{"compound": "orthorhombic H4Na3Pd", "space_group": "Pmn21, no. 31", "method": "r2SCAN", "ρλ along the worst axis [×10⁻¹⁶ Ω m²]": 81.0}
{"compound": "La3PdPt2In3", "space_group": "P-62m", "method": "r2SCAN", "ρλ along the worst axis [×10⁻¹⁶ Ω m²]": 25.2}
{"compound": "MoB3", "space_group": "R-3m", "method": "r2SCAN", "ρλ along the worst axis [×10⁻¹⁶ Ω m²]": 33.3}
{"compound": "hexagonal CaGaZn", "space_group": "P-6m2, no. 187", "method": "r2SCAN", "ρλ along the worst axis [×10⁻¹⁶ Ω m²]": 21.6}
{"compound": "rhombohedral C2Ti2Zr", "space_group": "R-3m, no. 166", "method": "r2SCAN", "ρλ along the worst axis [×10⁻¹⁶ Ω m²]": 21.7}
{"compound": "orthorhombic Au3Ba3Pt2", "space_group": "Cmcm, no. 63", "method": "r2SCAN", "ρλ along the worst axis [×10⁻¹⁶ Ω m²]": 107}
{"compound": "orthorhombic AlSrZn", "space_group": "Cmce, no. 64", "method": "r2SCAN", "ρλ along the worst axis [×10⁻¹⁶ Ω m²]": 20.4}
{"compound": "Ca3Ta3WN8", "space_group": "R-3m", "method": "r2SCAN", "ρλ along the worst axis [×10⁻¹⁶ Ω m²]": 31.4}
{"compound": "rhombohedral AlAu6Mg8", "space_group": "R-3, no. 148", "method": "r2SCAN", "ρλ along the worst axis [×10⁻¹⁶ Ω m²]": 20.0}
{"compound": "CaLa2Si2", "space_group": "P4/mbm", "method": "r2SCAN", "ρλ along the worst axis [×10⁻¹⁶ Ω m²]": 44.2}
{"compound": "orthorhombic BaPdSr2", "space_group": "Cmcm, no. 63", "method": "r2SCAN+rVV10", "ρλ along the worst axis [×10⁻¹⁶ Ω m²]": 56.7}
{"compound": "tetragonal BaF8K2Y", "space_group": "I-4m2, no. 119", "method": "r2SCAN", "ρλ along the worst axis [×10⁻¹⁶ Ω m²]": 207, "current spin polarisation P [%]": -100}